| compound | space group | case | functional | remark | result |
|---|---|---|---|---|---|
| Mg/Si co-substituted wurtzite GaN with cation-site fractions of 16.7% Mg and 16.7% Si | - | (0001) growth plane, +2% biaxial strain, disorder represented by a single quasi-random Ga32Mg8Si8N48 supercell | DFT-PBEsol | not checked against measurements | electromechanical coupling factor kt² 4.6 % |
| clean, distorted cubic TaN(100) surface | - | C atom (bonded to H, O and 2 C) of intact adsorbed iPrOH, θ = 0.65 nm⁻² | r²SCAN ΔSCF on r²SCAN+rVV10 geometries | its lab check passed, but had no case like this; the thin slab distorts; the surface is metastable, as it has a lower form; the slab is probably too thin, so it may be 0.4 eV off; the hole is probably overscreened in this small cell | C 1s core-level binding energy relative to E_F (calibrated against one experimental peak) 287.84 eV |
| ruthenium | No. 194 | close-packed steps (A and B in turn) on the (0001) surface, non-reconstructed (01-16) vicinal with single-height steps separating terraces of width 7.0 Å, per-step average over the alternating pair | DFT-PBEsol | such dipoles came out smaller than the few measured ones | electric dipole moment of one repeat length of step (positive for work function change ΔΦ < 0) 0.202 D |
| tin | No. 141 | slip by [001] on (110) | LDA on r²SCAN geometries | not checked against measurements | unstable stacking-fault energy, relaxed only along the normal 265 mJ/m² |
| rearranged model of F-containing a-HfO2 with O replaced at an areal density of 3.3 nm⁻² by 2 F per O | - | removal of one surface atom as HfF4(g), 1.20 nm² slab cell | r²SCAN+rVV10 | not checked against measurements; a rebuilt layer, which a real surface needn't reach; an upper bound; one patch of a glass that a learned potential made; the slab may be too thin | minimum removal energy over the sites sampled, any ligands coming from the surface 3.53 eV |
| Si(100)-(2×1) with two H per dimer, one on each dimer atom | - | reaction HfCpCl3 → Hf(C5H5)Cl2* + Cl* (opening one of the surface's Si-Si bonds; HfCpCl3 = trichloro(cyclopentadienyl)hafnium), in-plane cell area 1.18 nm² | r²SCAN+rVV10 | - | Hf–Si bond length of the newly formed bond in the product 2.62 Å; Cl–Si bond length of the newly formed bond in the product 2.07 Å |
| gas-phase reaction W(OtBu)6 + H2O → W(OH)(OtBu)5 + tBuOH | - | - | ωB97M-V//PBE0-D3(BJ) | not checked against measurements; the barrier from the reactants' complex may be much higher | ΔH‡ (298 K), one step, relative to separated reactants 149.9 kJ mol⁻¹; single-step Gibbs energy of the transition state relative to separated reactants at 298 K and 1 bar 207 kJ mol⁻¹; single-step Gibbs energy of the transition state relative to separated reactants at 500 K and 1 bar 245 kJ mol⁻¹; single-step Gibbs energy of the transition state relative to separated reactants at 700 K and 1 bar 281 kJ mol⁻¹ |
| cubic cadmium sulfide | No. 216 | Y substituting for Cd (YCd) | DFT-HSE06 | a further charge may be stable; this method missed its lab check | highest stable charge state 1 e; lowest stable charge state 0.00 e |
| a-In–Ga–Zn–O with cation ratio In:Ga:Zn = 2:1:1 | - | In atom (bonded to 5 O at 2.03 to 2.39 Å), pristine structure from quench run 6 | LAK on r²SCAN geometries | such values missed their lab check, which had only other elements; a learned potential made the glass | ¹¹⁵In NQCC (C_Q) 180 MHz |
| Al0.67Sc0.33N:As (wurtzite, 4.17% of anion sites substituted) | - | cell and ions relaxed to zero stress, single Al32Sc16N46As2 SQS cell | DFT-PBEsol | not checked against measurements | unit-cell edge length a 3.291 Å; c lattice parameter 5.070 Å |
| H incorporated interstitially at a (111) twin boundary (TB) in MnP-type NiSi | - | solute coverage of 2.63 nm⁻² | PBEsol + Landauer transport | the same calculation in r2SCAN missed its lab check on pure metals' clean boundaries; may not be converged | increase in resistance-area product over the clean boundary 0.090 fΩ m²; resistance–area product (RA) 1.56 fΩ m²; 1 − T̄ (T̄ = mean electron transmission probability) 49.3 %; areal Landauer conductance 0.3150 ×10¹⁵ S/m² |
| bare Cu(111) against SiOCH (modelled by methylated amorphous SiO2 with 2.8 Si-CH3 and 1.4 OH per nm²) | - | initial uptake of dicarbonyl(cyclopentadienyl)(ethyl)ruthenium after the inhibitor (dimethylamino)trimethylsilane (100 Pa; a layer with a one-molecule gap in each cell wherever it stays, which leaves SiOCH with none), partial pressure of the precursor: 10 Pa | transition-state theory on optB88-vdW//r²SCAN+rVV10 (no better than guessing on published processes) | r2SCAN+rVV10 missed its lab check on sticking probabilities; first steps on ideal surfaces, not a film's selectivity; one patch of a glass that a learned potential made; the limits are for a further step that takes 1 s or no time; the slab may have a lower form; this approach missed its lab check on selectivity; uptake on Cu(111) may be too low | lower limit of log_10[R_uptake(Cu(111))/R_uptake(SiOCH)] at 150 °C 3.3; lower limit of log_10[R_uptake(Cu(111))/R_uptake(SiOCH)] at 250 °C 1.6; lower limit of log_10[R_uptake(Cu(111))/R_uptake(SiOCH)] at 350 °C -0.7; upper estimate of log10 of the uptake rate on Cu(111) relative to SiOCH at 150 °C 8.2; upper estimate of log10 of the uptake rate on Cu(111) relative to SiOCH at 250 °C 5.6; upper estimate of log10 of the uptake rate on Cu(111) relative to SiOCH at 350 °C 4.0 |
| interstitial nitrogen just below the rhodium (100) surface | - | most stable subsurface site within 2.15 Å of the surface, 1.7 N per nm² | BEEF-vdW on rescaled rev-vdW-DF2 geometries | the same calculation in rev-vdW-DF2 missed its lab check on pure metals | nitrogen absorption energy (gas reference: NH3 minus 3/2 H2, negative for exothermic uptake) 1.95 eV; E_rel with respect to N_ads 1.37 eV |
| gaseous MoCl3Br | - | name: bromotrichloromolybdenum | PBE0-D3(BJ)//ωB97X-D3(BJ) | the singlet is spin-contaminated, so the true gap is probably about twice this | electronic energy difference (singlet minus triplet) 0.35 eV |
| dissociation of C2F5CN into CF3CFCN and F in the gas phase | - | parent molecule: pentafluoropropionitrile | CCSD(T)//ωB97X-D3(BJ) | not checked against measurements | ΔE_diss(0 K) 4.59 eV |
| rutile TiO2 with 1 N for O and 1 F for O in 16 formula units | - | lowest arrangement found, stress-free, space group Fmm2, the ideal rutile cell's axes a ≤ b | r²SCAN+rVV10 | not checked against measurements; functionals disagree on how polar it is; undoped rutile TiO2 comes out much too soft; includes local shifts around the defects | mean Ti polar displacement ⟨u_a⟩ 0.008 Å; average b-axis polar displacement of titanium atoms 0.008 Å; c component of the average Ti polar displacement 0.000 Å |
| reaction Cu(acac)2* → Cu(CH3C(O)CHC(CH2)O)(acac)* + H* on Al-terminated θ-CuAl2(001) precovered with 5.5 CH3 per nm² | - | 1.83 nm² cell, acac: acetylacetonate | RPBE//rev-vdW-DF2 | the surface itself rearranges; the layer rearranges into a higher form than its reference, and a lower one may exist | E_TS relative to the gas-phase reactant 1.36 eV; transition-state destabilization relative to the clean surface, both energies referenced to the gas (positive = less stable) 2.69 eV |
| Ti(CH2)(CH3)Cp2 adsorbed on Si-terminated TiSi(210) (axes b < c < a) | - | - | rev-vdW-DF2 | - | q_ads (Bader) -0.97 e; work function shift on adsorption at 1 adsorbate per 1.95 nm² -0.80 eV; highest harmonic vibrational frequency of the adsorbate 3158 cm-1 |
| As_W in W(100) (site depth 4.6 Å) | - | - | rev-vdW-DF2 | this method missed its lab check on pure metals | As-on-W defect formation energy E_f (chemical potentials: gas-phase AsH3 − 3/2 H2 for As, elemental solid for W) 1.26 eV |
| hydrogenated amorphous silicon carbonitride (SiCN:H) with 39% H (modelled as Si36N22C28H54) | - | reaction Si-H + HCl → Si-Cl + H2 of one molecule with one Si-H bond, at one 1.5 Å bond picked for a low transition state, with the attacked Si bonded to 1 H, 2 N and 1 C, and the leaving H to 1 Si, before the molecule comes | r²SCAN+rVV10 | the glass is a bond-switching model | attacked-Si Bader charge 2.93 e; net Bader charge on the departing H -0.70 e |
| β-Si3N4(0001) with 6.0 NH2 and 6.0 NH per nm² | - | etch step (*N)2(*NH)Hf(NH2) + HF(g) + H2O(g) → (*N)2(*NH)HfF + H2O(g) + NH3(g) (HF replacing NH2, with H2O as the proton's relay; Hf in place of the reacting Si atom; the site also has a dative bond to *NH), 1.50 nm² cell | r²SCAN+rVV10 | the saddle covers only a later part of the step; the saddle may be that of another motion | Δμ_z per cell (TS − initial surface, z pointing out of the surface) -0.36 e Å |
| wz-CoO(0001) with 5.7 bridging OH nm⁻², as a model of the native oxide on cobalt | - | reaction O-H* + Hf(NEtMe)4 → O-Hf(NEtMe)3* + HNEtMe (Hf(NEtMe)4 = tetrakis(ethylmethylamido)hafnium), 10 Pa gas pressure, 1.40 nm² cell | transition-state theory on r²SCAN+rVV10 | not checked against measurements | E_a,des of the gaseous product at 250 °C (Arrhenius) 0.60 eV; log10(ν_des / s⁻¹) of the gaseous product at 250 °C 18.8; log10(k_des/s⁻¹) of the gaseous product at 250 °C 13.0 |
| wurtzite AlN | P63mc | Fe migration by the vacancy mechanism, path: the lowest for long-range travel within one plane, on Al's site, paired with a vacancy of Al, charge -3 | DFT-r2SCAN | a rival form or path lies close; not checked against measurements | ΔV_m (> 0 if the migration barrier rises under compression) -3.0 Å^3 |
| the reaction NH3* + Br* → NH2* + HBr* on Mo(321) | - | - | optB88-vdW//rev-vdW-DF2 | not checked against measurements | reaction energy for separately adsorbed reactants and products 1.45 eV |
| gas-phase dissociation BCl3(AsH3)⁺ (in loosely held pieces) → BCl2(AsH3) + Cl⁺ | - | - | ωB97M-V//ωB97X-D3(BJ) | not checked against measurements; DFT may falsely share the charge between the ion's pieces | E_diss at 0 K 8.59 eV |
| hydrolysis of the Si–H bond of Si(OH)2F-H in water | - | associative mechanism, in pure water, 3 extra water molecules treated explicitly | PBE0-D3(BJ)/SMD//B3LYP-D4 | this method missed its lab check | Gibbs energy of activation at 25 °C taken as the largest increase from the reactants or any preceding minimum 75.7 kJ mol⁻¹; log10(k_Eyring/s⁻¹) per bond at 25 °C in pure water -0.5 |
| F-terminated wurtzite ZnO(10-10) with 11.9 F/nm² | - | reaction Zn(N2H4)2* + 2 F* → Zn vacancy + ZnF2(N2H4)2(g) at a top Zn atom (originally bonded to 4 F and 1 O), 1.34 nm² slab cell | r²SCAN+rVV10 | not checked against measurements; a state may be metastable; the surface is metastable, as it has a lower form | energy change on desorption of the etch product 3.74 eV |
| Al0.75Sc0.25N in the NaCl (B1) structure containing 12.5% gadolinium on the metal sites | - | cell and ions relaxed to zero stress, single Al30Sc12Gd6N48 SQS cell | r²SCAN+rVV10 | - | V per cation 20.40 Å^3 |
| O at the asymmetric 35.4° grain boundary (1 -4 1)/(-11 -4 5) (Σ27) in fcc Cu | - | lowest arrangement found, 2.46 solute atoms per nm² | LAK + Landauer transport | the same calculation in r2SCAN missed its lab check on pure metals' clean boundaries; the solute changed the boundary's structure | increase in resistance-area product over the clean boundary 0.332 fΩ m²; resistance–area product (RA) 0.503 fΩ m²; 1 − T̄ (T̄ = mean electron transmission probability) 36.2 %; areal Landauer conductance 0.7198 ×10¹⁵ S/m² |
| alpha-alumina | No. 167 | Fe interstitial (Fe_i), charge +1, spin 3/2, about Ci symmetry, nucleus: Al with 6 O at 1.84 to 2.03 Å and 1 Fe at 2.19 Å, 2.19 Å from the atom with the most spin, mean of 2 alike | DFT-HSE06 | - | quadrupole coupling constant C_Q(²⁷Al) -6.36 MHz; EFG asymmetry parameter η 0.01; Voronoi spin population of the atom -0.018 electrons; s-projected spin magnetization within the atom's PAW sphere -0.007 electrons; site-projected net spin of p character (PAW sphere) -0.008 electrons; N_d↑ − N_d↓ in the atom's PAW sphere -0.003 electrons |
| a-SiO2 (4.1 OH/nm²) | - | band of the O-C stretch of CH3 bonded to O (mixed with the antisymmetric Si-O stretch of O bonded to two Si; the lower in wavenumber of 2 such; one mode per cell) at the reacting site after the step O-H* + SiPh(OMe)3 → O-SiPh(OMe)2* + MeOH, 1.5 nm² per periodic cell | r²SCAN+rVV10 | one small patch, and a learned potential made the glass; the product may have lower forms | ⟨d⟩ of the stretching bonds 1.441 Å; bond-projected interatomic force constant in Cartesian coordinates 19.1 eV/Å²; proportion of the band due to the named motion 33 % |
| bare GaN(10-10) | - | C atom (in C2H5O; bonded to 3 H and C) of reacted EtOH (split into C2H5O (on Ga) and H (on N)), coverage 1.01 per nm² | r²SCAN ΔSCF on r²SCAN+rVV10 geometries | not checked against measurements; other products may be lower | core-level C 1s binding-energy shift (relative to C bonded to 3 H and C in gaseous EtOH) -1.32 eV; initial-state part of the C 1s shift (relative to C bonded to 3 H and C in gaseous EtOH) 0.52 eV; final-state (screening) part of the C 1s shift (relative to C bonded to 3 H and C in gaseous EtOH) -1.84 eV |